C4SO7 [R3, #146] | HSE06 hybrid DFT | calculated VBM–CBM gap 3.6 eV
TlSbF4 [C2] | HSE06 hybrid DFT | calculated VBM–CBM gap 5.1 eV
BaYBi [I4/mmm, #139] | HSE06 hybrid DFT | calculated VBM–CBM gap 0.0 eV
SiCl4 [I-43m, #217], at 1 GPa | DFT-LDA | calculated VBM–CBM gap 5.7 eV
Ta5Mn4Rh [P4/mmm, #123] | DFT-LDA | calculated VBM–CBM gap 0.0 eV
wakefieldite (YVO4) | DD-r²SCANH | calculated VBM–CBM gap 5.3 eV [measured: optical gap 4.0 eV (approximate absorption edge)]
Zn2Sb2O7 [C2/m, #12] | HSE06 hybrid DFT | calculated VBM–CBM gap 3.5 eV
HfTaSnTe6 [P3m1, #156], +2% axial strain in the [11-20] direction | HSE06+D3(BJ) | calculated VBM–CBM gap 0.0 eV
C12H10CuN12 [P-1] | HSE06+D3(BJ) (remark: doubtful: the cells may be in different spin or electronic states, so their differences needn't come from the stated change) | calculated VBM–CBM gap 3.8 eV
TaTiWMo5 [I4mm, #107] | DFT-LDA | calculated VBM–CBM gap 0.0 eV
KO [Cmce, #64], under uniaxial strain of +1.5% in the [100] direction, other dimensions fixed | DFT-LDA | calculated VBM–CBM gap 2.5 eV
CuVO3 [Im-3], -1% biaxial strain in the (001) plane | BEEF-vdW | calculated VBM–CBM gap 0.0 eV
Y4Au3Sb [I4/mmm, #139], at the lattice parameters of Ca4Au3Sb | HSE06 hybrid DFT | calculated VBM–CBM gap 0.0 eV
Ni5GaP [P4/mmm, #123], -1.6% biaxial strain parallel to (100) | PBEsol+DMFT | calculated VBM–CBM gap 0.0 eV
Fe7Al2 [P-3m1], at 2.5 GPa | OFR2 | calculated VBM–CBM gap 0.0 eV
AgGaOS [P21/c] | GW (G₀W₀@r²SCAN) | calculated VBM–CBM gap 2.0 eV